Simulation summary

ωB97X-D3(BJ) predicts that gaseous Fe(CO)4(SMe2) (name: tetracarbonyl(dimethyl sulfide)iron) has a shortest central atom–ligand distance d(Fe–C) of 1.786 Å, a longest center-to-ligand Fe–C distance of 1.794 Å, a distance between Fe and S of 2.279 Å, a minimum C-Fe-C angle of 91 degrees, a max. bond angle C-Fe-C of 121 degrees and a narrowest C–Fe–S angle of 88 degrees.